LAK gives neutral Vac_{Mg} in MgSn2O3 (space group Pmmn) (supercell size: 24 atoms) a calculated energy of the lowest unoccupied state relative to the highest occupied state of 0.000 eV.
vdW-DF-cx predicts that Te_{Sb} (site 2 of 2) in In4Ga4As5Sb3 (space group Amm2) (substitution level 1/6) has a calculated energy of the lowest unoccupied state relative to the highest occupied state of 0.000 eV.
HSE06 hybrid DFT predicts that W_{V} in BaVS2O8 (space group R-3) (substitution level 1/4) has a calculated energy of the lowest unoccupied state relative to the highest occupied state of 1.758 eV, a total spin moment ms of the cell of 11 Bohr magnetons and a largest local spin magnetic moment μ_spin of 2.703 Bohr magnetons.
DFT (PBEsol) gives Au_{As} in Cu3AsS4 (space group Pmn2_1) (substitution level 1/4) a calculated energy of the lowest unoccupied state relative to the highest occupied state of 0.000 eV.
r2SCAN+D3(BJ) predicts that As_{Se} in chalcopyrite AgInSe2 (space group I-42d) (substitution level 1/20) (remark: doubtful: the moment doesn't fit the electron count, so bands are partly filled on this k-mesh) has a calculated energy of the lowest unoccupied state relative to the highest occupied state of 0.000 eV.
DFT (PBEsol) predicts that CaSn4Se5 (space group Immm) has a calculated energy of the lowest unoccupied state relative to the highest occupied state of 0.000 eV.
HSE06 hybrid DFT gives neutral F_{i} in double perovskite Ca2OsInO6 (supercell size: 40 atoms) (remark: not the ground state) a calculated energy of the lowest unoccupied state relative to the highest occupied state of 0.756 eV, a total spin moment ms of the cell of 11 Bohr magnetons and a largest local spin magnetic moment μ_spin of 1.663 Bohr magnetons.
BLYP predicts that Ir_{Ge} in wurtzite-stannite Cu2ZnGeS4 (substitution level 1/4) (remark: doubtful: the moment doesn't fit the electron count, so bands are partly filled on this k-mesh) has a calculated energy of the lowest unoccupied state relative to the highest occupied state of 0.000 eV.